First-principles data

formula & symmetry & case & functional & remark & net magnetic moment [μB per atom] \\
\hline
intermetallic Rh$_{4}$Co$_{6}$NiRu & P$\bar{1}$ & - & PBEsol & - & 0.9 \\
PrCu2Ge2 & I4/mmm & - & HSEsol & - & 0.4 \\
O3-NaCoO2 & R-3m & (11-20) surface, 7.2 Å film & HSE06 & - & 0.4 \\
Co2P2O7 & C2/m & (110) surface, 10.0 Å film & r2SCAN+rVV10 & - & 0.5 \\
intermetallic Ru$_{2}$IrCo$_{4}$(11$\bar{2}$0) slab & R3m & film thickness 3.9 Å & vdW-DF-C09 & - & 0.9 \\
intermetallic Co$_{2}$Pt$_{3}$(110) slab & I4/mmm & film thickness 7.6 Å & r²SCAN & - & 1.0 \\
MnPdP (manganese palladium phosphide) & P4/nmm & (100) facet, film thickness 9.1 Å & HSE12s & - & 1.3 \\
intermetallic FeIr$_{2}$Ni$_{8}$(110) slab & C2/m & film thickness 10.3 Å & HSE06 & - & 1.1 \\
CoNiCu & P4/nmm & - & PBEsol & - & 0.7 \\
MnFe2PtNi2 & P4mm & (110) surface, 7.4 Å film & HSE06 & not the ground state; doubtful: the cells may be in different spin or electronic states, so their differences needn't come from the stated change & 2.1 \\
intermetallic Sc$_{2}$IrCo(110) slab & Fm$\bar{3}$m & film thickness 11.1 Å & LDA & - & 0.0 \\
intermetallic Co$_{2}$PdNi$_{2}$ & - & film with its surfaces parallel to the (10$\bar{1}$1) planes, thickness t ≈ 9 Å (ordered-cell indices), Cu substitution at the outermost Pd sites & AM05 & - & 1.0 \\
Heusler HoCu2In & - & - & OFR2 & - & 0.9 \\
intermetallic Rh$_{4}$Co(110) slab & I4/m & film thickness 4.2 Å & HISS & - & 1.7 \\
RbGdTe$_{4}$ (rubidium gadolinium telluride) & P4/nbm & (100) facet, film thickness 10.1 Å & PBEsol & - & 1.2 \\
Mg4FeRh5 & P4/mmm & - & r²SCAN & - & 0.5 \\
CePd2In & P63/mmc & (10-10) surface plane, thickness t = 4.0 Å & HSE12s & - & 0.3 \\
1T-chromium ditelluride & P$\bar{3}$m1 & 2D slab, 2-layer stack & rev-vdW-DF2 & - & 0.8 \\
LiHoSe$_{2}$ (lithium holmium selenide) & R$\bar{3}$m & (11$\bar{2}$0) facet, film thickness 4.0 Å & HSE06 & - & 1.0 \\
pyroxene-type iron metagermanate(001) slab & - & film thickness 10.0 Å & r²SCAN & - & 0.8 \\
Sn$_{2}$NiF$_{6}$ (tin nickel fluoride) & P$\bar{3}$ & - & HSE03 & - & 0.2 \\
CoNiAs (cobalt nickel arsenide) & Pnma & (010) facet, film thickness 3.5 Å & v2-sregTM & - & 0.5 \\
intermetallic VCrFe(100) slab & P4/nmm & film thickness 7.1 Å & PBEsol & doubtful & 0.7 \\
intermetallic Fe$_{6}$Co$_{5}$Ni & P$\bar{3}$m1 & - & r²SCAN & - & 2.3 \\